ωB97M-V/SMD//B3LYP-D4 predicts that Si–N bond rupture upon NH₃ attack on the silicon nitride model compound Si(NH₂)₂F-NHSiH₃ in aqueous media (with 3 extra explicit water molecules and 1 M etchant, via an associative route) (remark: this method missed its lab check; probably overstates the barrier, as another protonated group would leave first; ωB97M-V's Si-N barriers are far below those from measured etch rates) has a Gibbs energy barrier at 25 °C (largest rise from the reactants or any minimum reached first) of 90.1 kJ/mol, a log10 of the Eyring rate per bond in s⁻¹ (25 °C, 1 mol/L of etchant) of -3.0 and a log10 of the second-order Eyring rate constant per bond in L mol⁻¹ s⁻¹ (25 °C, dilute limit) of 0.1.

DLPNO-CCSD(T)/CBS//B3LYP-D4 plus ωB97M-V/SMD solvation predicts that the aqueous oxidation of the Si-Si bond of SiH2(OH)-SiH2F (a cluster model of silicon) by HO2⁻ (3 further explicit waters, etchant at 1 mol/L, multistep oxidation) (remark: this method missed its lab check) has a Gibbs energy barrier at 25 °C (largest rise from the reactants or any minimum reached first) of 29.5 kJ/mol and a log10 of the Eyring rate per bond in s⁻¹ (25 °C, 1 mol/L of etchant) of 7.6.

PBE0-D3(BJ)/SMD//B3LYP-D4 predicts that the H₃PO₄-promoted aqueous hydrolysis of the Si-Si bond of SiH₂(SiH₃)-SiH₃ (Si cluster model) (3 additional explicit water molecules, 1 M etchant, direct pathway without adduct formation) (remark: this method missed its lab check) has a Gibbs energy barrier at 25 °C (largest rise from the reactants or any minimum reached first) of 140.2 kJ/mol and a log10 of the Eyring rate per bond in s⁻¹ (25 °C, 1 mol/L of etchant) of -11.8.

r2SCAN-D4/SMD//B3LYP-D4 predicts that the aqueous oxidation of the Si-Si bond of Si(OH)3-SiH3 (a cluster model of silicon) by H2O2 with H3O⁺ (3 extra explicit H2O, preassociated etchant at 1 mol/L, multistep oxidation) (remark: this method missed its lab check) has a Gibbs energy barrier at 25 °C (largest rise from the reactants or any minimum reached first) of 60.9 kJ/mol and a log10 of the Eyring rate per bond in s⁻¹ (25 °C, 1 mol/L of preassociated etchant) of 2.1.

LC-ωPBE-D3(BJ)/SMD//B3LYP-D4 gives the oxidation of the Si-Si bond in the SiGe cluster model SiH(GeH₃)(SiH₃)-SiH₃ by aqueous H₂O₂ (with 3 extra water molecules treated explicitly, 1 mol L⁻¹ etchant, oxidation via a multistep mechanism) (remark: this method missed its lab check) a Gibbs energy barrier at 25 °C (largest rise from the reactants or any minimum reached first) of 153.5 kJ/mol and a log10 of the Eyring rate per bond in s⁻¹ (25 °C, 1 mol/L of etchant) of -14.1.

ωB97M-V/C-PCM//B3LYP-D4 gives the reaction of aqueous HF₂⁻ with the arsenic-doped oxide model cluster SiF₃-OAs(OH)₂ that breaks the Si–O bond (with 3 extra explicit water molecules and 1 M etchant, via an associative route) (remark: this method missed its lab check) a Gibbs energy barrier at 25 °C (largest rise from the reactants or any minimum reached first) of 26.4 kJ/mol and a log10 of the Eyring rate per bond in s⁻¹ (25 °C, 1 mol/L of etchant) of 8.2.

ωB97M-V/SMD//B3LYP-D4 gives the HF₂⁻ pathway for Si–O cleavage of the SiO_xN_y model cluster Si(NHSiH₃)₂(OH)-OSiH₃ in water (with 3 extra explicit water molecules and 1 M etchant, via an associative route) (remark: this method missed its lab check) a Gibbs energy barrier at 25 °C (largest rise from the reactants or any minimum reached first) of 45.6 kJ/mol, a log10 of the Eyring rate per bond in s⁻¹ (25 °C, 1 mol/L of etchant) of 4.8 and a log10 of the second-order Eyring rate constant per bond in L mol⁻¹ s⁻¹ (25 °C, dilute limit) of 4.8.

ωB97M-V/SMD//B3LYP-D4 predicts that water-induced Si–Br bond scission in the Si(SiH₃)₃–Br cluster model of post-halogen-etch Si in aqueous media (direct reaction in pure water with no adduct, 3 more waters included explicitly, alternative to the lowest route found) (remark: this method missed its lab check; rough, as a constrained structure stands in for a saddle) has a Gibbs energy barrier at 25 °C (largest rise from the reactants or any minimum reached first) of 26.6 kJ/mol.

ωB97M-V/C-PCM//B3LYP-D4 gives the aqueous cleavage of the Si-O bond of Si(OH)2-O in the ring Si(OH)2O(SiH2O)4 (a cluster model of SiO2) by water (helped by H3PO4) (with 3 extra explicit water molecules and 1 M etchant, via an associative route) (remark: this method missed its lab check) a Gibbs energy barrier at 25 °C (largest rise from the reactants or any minimum reached first) of 99.9 kJ/mol and a log10 of the Eyring rate per bond in s⁻¹ (25 °C, 1 mol/L of etchant) of -4.7.

DLPNO-CCSD(T)/CBS//B3LYP-D4 plus ωB97M-V/SMD solvation predicts that aqueous Si-O scission with F⁻ as the etching species (Si(OH)₃-OSiH₃ cluster for SiO₂) (with 2 extra explicit water molecules and 1 M etchant, via an associative route) (remark: this method missed its lab check) has a Gibbs energy barrier at 25 °C (largest rise from the reactants or any minimum reached first) of 42.9 kJ/mol and a log10 of the Eyring rate per bond in s⁻¹ (25 °C, 1 mol/L of etchant) of 5.3.

r2SCAN-D4/SMD//B3LYP-D4 predicts that the aqueous cleavage of the Si-O bond of SiH-O at a corner of the cage Si4O6, whose other corners bear H (a cluster model of hydrogen silsesquioxane) by water (pure water, 3 explicit water molecules added, associative alternative to the lowest pathway identified) (remark: this method missed its lab check; rough, as a constrained structure stands in for a saddle) has a Gibbs energy barrier at 25 °C (largest rise from the reactants or any minimum reached first) of 47.5 kJ/mol.

PBE0-D3(BJ)/SMD//B3LYP-D4 predicts that the Si-H cleavage reaction between the F⁻ anion and silicon in aqueous media (cluster model: Si(SiH₃)(OH)₂-H) (with 3 extra explicit water molecules and 1 M etchant, via an associative route) (remark: this method missed its lab check) has a Gibbs energy barrier at 25 °C (largest rise from the reactants or any minimum reached first) of 65.5 kJ/mol and a log10 of the Eyring rate per bond in s⁻¹ (25 °C, 1 mol/L of etchant) of 1.3.

PBE0-D3(BJ)/SMD//B3LYP-D4 predicts that HF attack on a SiH₂(OH)-SnH₃ cluster representing SiGeSn with Si–Sn bond rupture in aqueous medium (with 3 extra explicit water molecules and 1 M etchant, via an associative route) (remark: this method missed its lab check) has a Gibbs energy barrier at 25 °C (largest rise from the reactants or any minimum reached first) of 56.5 kJ/mol and a log10 of the Eyring rate per bond in s⁻¹ (25 °C, 1 mol/L of etchant) of 2.9.

DLPNO-CCSD(T)/CBS//B3LYP-D4 plus ωB97M-V/SMD solvation gives the aqueous cleavage of the Si-N bond of SiF3-NHSiH3 (a cluster model of silicon nitride) by HCl (3 further explicit waters, etchant at 1 mol/L, its parts already together, associative path) (remark: this method missed its lab check; ωB97M-V's Si-N barriers are far below those from measured etch rates) a Gibbs energy barrier at 25 °C (largest rise from the reactants or any minimum reached first, even off the path) of 61.6 kJ/mol and a log10 of the Eyring rate per bond in s⁻¹ (25 °C, 1 mol/L of preassociated etchant) of 2.0.

LC-ωPBE-D3(BJ)/SMD//B3LYP-D4 predicts that the aqueous cleavage of the Si-N bond of Si(NHSiH3)2F-NHSiH3 (a cluster model of silicon nitride) by water (helped by NH4⁺) (with 3 extra explicit water molecules and 1 M etchant, via an associative route) (remark: this method missed its lab check; ωB97M-V's Si-N barriers are far below those from measured etch rates) has a Gibbs energy barrier at 25 °C (largest rise from the reactants or any minimum reached first) of 67.7 kJ/mol and a log10 of the Eyring rate per bond in s⁻¹ (25 °C, 1 mol/L of etchant) of 0.9.

ωB97M-V/SMD//B3LYP-D4 predicts that the aqueous cleavage of the Si-O bond of Si(OH)F2-OSiH3 (a cluster model of SiO2) by H2O2 (keeping its O-O bond) (3 further explicit waters, etchant at 1 mol/L, associative path) (remark: this method missed its lab check) has a Gibbs energy barrier at 25 °C (largest rise from the reactants or any minimum reached first) of 67.1 kJ/mol, a log10 of the Eyring rate per bond in s⁻¹ (25 °C, 1 mol/L of etchant) of 1.0 and a log10 of the second-order Eyring rate constant per bond in L mol⁻¹ s⁻¹ (25 °C, dilute limit) of 1.0.

r2SCAN-D4/SMD//B3LYP-D4 gives the aqueous-phase hydrolysis of the In-Sb linkage by H₃O⁺ in the In(OH)₂(H₂O)-SbH₂ cluster representing InSb (1 M etchant, +3 explicit H2O, hydrolytic cleavage) (remark: this method missed its lab check; the metal has fewer neighbors than in many solids, so may react far more easily than its film; the metal may hold too few waters; ωB97M-V's barriers on metals are below measured ones) a Gibbs energy barrier at 25 °C (largest rise from the reactants or any minimum reached first) of 115.8 kJ/mol and a log10 of the Eyring rate per bond in s⁻¹ (25 °C, 1 mol/L of etchant) of -7.5.

PBE0-D3(BJ)/SMD//B3LYP-D4 predicts that the aqueous cleavage of the Si-H bond of Si(OSiH3)(SiH3)2-H (a cluster model of silicon's native oxide) by water (3 further explicit waters, in pure water, associative path) (remark: this method missed its lab check) has a Gibbs energy barrier at 25 °C (largest rise from the reactants or any minimum reached first) of 88.5 kJ/mol and a log10 of the Eyring rate per bond in s⁻¹ (25 °C, in pure water) of -2.7.

LC-ωPBE-D3(BJ)/SMD//B3LYP-D4 gives the aqueous cleavage of the Ge-S bond of Ge(OH)3-SGeH3 (a cluster model of sulfur-passivated germanium) by water (pure water, 3 explicit water molecules added, associative alternative to the lowest pathway identified) (remark: this method missed its lab check) a Gibbs energy barrier at 25 °C (largest rise from the reactants or any minimum reached first) of 95.4 kJ/mol.

ωB97M-V/SMD//B3LYP-D4 predicts that the aqueous cleavage of the Hf-O bond of Hf(OH)3-OAl(OH)2(H2O) (a cluster model of doped or mixed HfO2) by HF (3 further explicit waters, etchant at 1 mol/L, a path on which the metal first binds the new group) (remark: this method missed its lab check; the metal has fewer neighbors than in many solids, so may react far more easily than its film; the metal may hold too few waters; ωB97M-V's barriers on metals are below measured ones; forms with a further bridge, which can be much lower, were left out) has a Gibbs energy barrier at 25 °C (largest rise from the reactants or any minimum reached first) of 51.7 kJ/mol and a log10 of the Eyring rate per bond in s⁻¹ (25 °C, 1 mol/L of etchant) of 3.7.

LC-ωPBE-D3(BJ)/SMD//B3LYP-D4 predicts that HF₂⁻-mediated Si–O bond scission in the SiO₂ model cluster Si(OH)₃-OSi(OH)₃ in water (1 further explicit water, etchant at 1 mol/L, associative path) (remark: this method missed its lab check; with so few waters the separated reactants lie too high, so the etchant seems too reactive) has a Gibbs energy barrier at 25 °C (largest rise from the reactants or any minimum reached first) of 39.3 kJ/mol and a log10 of the Eyring rate per bond in s⁻¹ (25 °C, 1 mol/L of etchant) of 5.9.

ωB97M-V/SMD//B3LYP-D4 gives Ge–O bond cleavage in Ge(OH)₂F-OSiH₃, a cluster model of oxidized SiGe, via acidic hydrolysis with H₃O⁺ in aqueous solution (with 3 extra explicit water molecules and 1 M etchant, via an associative route) (remark: this method missed its lab check; probably too high, as the hydronium must stay beside the bond) a Gibbs energy barrier at 25 °C (largest rise from the reactants or any minimum reached first) of 52.5 kJ/mol, a log10 of the Eyring rate per bond in s⁻¹ (25 °C, 1 mol/L of etchant) of 3.6 and a log10 of the second-order Eyring rate constant per bond in L mol⁻¹ s⁻¹ (25 °C, dilute limit) of 3.6.

PBE0-D3(BJ)/SMD//B3LYP-D4 predicts that Si–Si bond scission in SiH(SiH₃)₂-SiH₃ (Si cluster model) by aqueous F⁻ in the presence of NH₄⁺ (associative route in 1 M pre-associated etchant with 3 extra explicit solvent waters) (remark: this method missed its lab check) has a Gibbs energy barrier at 25 °C (largest rise from the reactants or any minimum reached first) of 132.3 kJ/mol and a log10 of the Eyring rate per bond in s⁻¹ (25 °C, 1 mol/L of preassociated etchant) of -10.4.

r2SCAN-D4/SMD//B3LYP-D4 gives the reaction of liquid water with SiH₂(GeH₃)-H (a cluster model of SiGe) that breaks the Si-H bond (direct mechanism in pure water, no adduct, 3 extra explicit H2O) (remark: this method missed its lab check) a Gibbs energy barrier at 25 °C (largest rise from the reactants or any minimum reached first) of 112.2 kJ/mol and a log10 of the Eyring rate per bond in s⁻¹ (25 °C, in pure water) of -6.9.

r2SCAN-D4/SMD//B3LYP-D4 predicts that Si–Ge oxidation by HO₂⁻(aq) in SiGe modeled as the Si(GeH₃)(OH)₂-GeH₃ cluster (with 3 extra water molecules treated explicitly, 1 mol L⁻¹ etchant, oxidation via a multistep mechanism) (remark: this method missed its lab check; ωB97M-V's barriers for Ge and SiGe are far above those from measured etch rates) has a Gibbs energy barrier at 25 °C (largest rise from the reactants or any minimum reached first) of 40.2 kJ/mol and a log10 of the Eyring rate per bond in s⁻¹ (25 °C, 1 mol/L of etchant) of 5.8.

DLPNO-CCSD(T)/CBS//B3LYP-D4 plus ωB97M-V/SMD solvation gives the aqueous Ge(OH)₃-H + F⁻ reaction (Ge–H scission) (associative alternative to the lowest reaction path identified, at 1 M etchant with 3 more explicit waters) (remark: this method missed its lab check; ωB97M-V's barriers for Ge and SiGe are far above those from measured etch rates) a Gibbs energy barrier at 25 °C (largest rise from the reactants or any minimum reached first) of 171.8 kJ/mol.

DLPNO-CCSD(T)/CBS//B3LYP-D4 plus ωB97M-V/SMD solvation gives the aqueous cleavage of the Si-N bond of Si(NHSiH3)2(NH2)-NH2 (a cluster model of silicon nitride) by HF with H3O⁺ (3 further explicit waters, etchant at 1 mol/L, its parts already together, an alternative to the lowest path found, associative path) (remark: this method missed its lab check; ωB97M-V's Si-N barriers are far below those from measured etch rates) a Gibbs energy barrier at 25 °C (largest rise from the reactants or any minimum reached first) of 43.0 kJ/mol.

PBE0-D3(BJ)/SMD//B3LYP-D4 gives the aqueous cleavage of the Zr-N bond of Zr(OH)3-NH2 (a cluster model of the oxidised surface of a nitride of Zr) by F⁻ (3 further explicit waters, etchant at 1 mol/L, a path on which the metal first binds the new group) (remark: this method missed its lab check; the metal has fewer neighbors than in many solids, so may react far more easily than its film; the metal may hold too few waters; ωB97M-V's barriers on metals are below measured ones) a Gibbs energy barrier at 25 °C (largest rise from the reactants or any minimum reached first) of 35.2 kJ/mol and a log10 of the Eyring rate per bond in s⁻¹ (25 °C, 1 mol/L of etchant) of 6.6.

LC-ωPBE-D3(BJ)/SMD//B3LYP-D4 predicts that the H₂O₂-induced oxidation in water of the In–N linkage in an InCl₂(H₂O)–NH₂ cluster representing InN (with 3 extra water molecules treated explicitly, 1 mol L⁻¹ etchant, oxidation via a multistep mechanism) (remark: this method missed its lab check; the metal has fewer neighbors than in many solids, so may react far more easily than its film; the metal may hold too few waters; ωB97M-V's barriers on metals are below measured ones) has a Gibbs energy barrier at 25 °C (largest rise from the reactants or any minimum reached first) of 164.3 kJ/mol and a log10 of the Eyring rate per bond in s⁻¹ (25 °C, 1 mol/L of etchant) of -16.0.

ωB97M-V/C-PCM//B3LYP-D4 gives OH⁻-mediated Si–O bond scission in the SiO₂ model cluster Si(OH)₂F-OSiH₃ in water (with 2 extra explicit water molecules and 1 M etchant, via an associative route) (remark: this method missed its lab check) a Gibbs energy barrier at 25 °C (largest rise from the reactants or any minimum reached first) of 50.8 kJ/mol and a log10 of the Eyring rate per bond in s⁻¹ (25 °C, 1 mol/L of etchant) of 3.9.

r2SCAN-D4/SMD//B3LYP-D4 gives the aqueous cleavage of the Hf-O bond of Hf(OH)3-OHf(OH)3 (a cluster model of HfO2) by HF2⁻ (2 further explicit waters, etchant at 1 mol/L, a path on which the metal first binds the new group) (remark: this method missed its lab check; the metal has fewer neighbors than in many solids, so may react far more easily than its film; the metal may hold too few waters; ωB97M-V's barriers on metals are below measured ones; forms with a further bridge, which can be much lower, were left out) a Gibbs energy barrier at 25 °C (largest rise from the reactants or any minimum reached first) of 58.2 kJ/mol and a log10 of the Eyring rate per bond in s⁻¹ (25 °C, 1 mol/L of etchant) of 2.6.

ωB97M-V/C-PCM//B3LYP-D4 gives OH⁻-mediated Si–N bond scission in the SiCN model cluster Si(CH₂SiH₃)(OH)₂-NHSiH₃ in water (associative alternative to the lowest reaction path identified, at 1 M etchant with 3 more explicit waters) (remark: this method missed its lab check; ωB97M-V's Si-N barriers are far below those from measured etch rates) a Gibbs energy barrier at 25 °C (largest rise from the reactants or any minimum reached first) of 74.8 kJ/mol.